Simulation summary

CaMn(CO₃)₂(10-14) slab (space group R-3, no. 148) by r²SCAN+U => valence band maximum below the vacuum level 5.73 eV
chalcopyrite BeSiAs2 (space group I-42d), (110) surface by r²SCAN => valence band maximum below the vacuum level 5.45 eV
Al2SiTe (space group I-42d), (110) surface by r²SCAN+rVV10 => valence band maximum below the vacuum level 5.15 eV
indium aluminum oxide InAlO₃ (space group P6₃/mmc, no. 194), (10-10) face by r²SCAN => valence band maximum below the vacuum level 5.75 eV
Ruddlesden-Popper Sr₃Hf₂O₇(100) slab (space group Cmc2₁, no. 36) by r²SCAN => valence band maximum below the vacuum level 4.33 eV
MgP₂O₆(110) slab (space group C2/c, no. 15) by r²SCAN => valence band maximum below the vacuum level 7.81 eV
Sr3Ga2O6 (space group I4/mmm), (001) surface by r²SCAN => valence band maximum below the vacuum level 4.27 eV
Ag₂HgGeO₄(100) slab (space group Fmm2, no. 42) by r²SCAN => valence band maximum below the vacuum level 6.21 eV
LiCdBO3 (space group P-1), (001) surface by r²SCAN => valence band maximum below the vacuum level 6.03 eV
LiTaSiO₅(11-1) slab (space group P2₁/c, no. 14) by r²SCAN => valence band maximum below the vacuum level 6.26 eV
Cu2Al2Te3S (space group C2), (101) surface by r²SCAN+rVV10 => valence band maximum below the vacuum level 5.17 eV
SnGeO₄(010) slab (space group Cmmm, no. 65) by r²SCAN+rVV10 => valence band maximum below the vacuum level 7.62 eV
stannite Cu2CdSiTe4 (space group I-42m), (001) surface by r²SCAN+rVV10 => valence band maximum below the vacuum level 4.81 eV
strontium tin oxide SrSn₂O₃ (space group Pnma, no. 62), (010) face by r²SCAN+rVV10 => valence band maximum below the vacuum level 5.16 eV
manganese titanium sulfide MnTi₂S₆ (space group P-3m1, no. 164), (0001) face by r²SCAN => valence band maximum below the vacuum level 6.08 eV
GeSiSe₃(100) slab (space group P2₁/c, no. 14) by r²SCAN+D4 => valence band maximum below the vacuum level 5.56 eV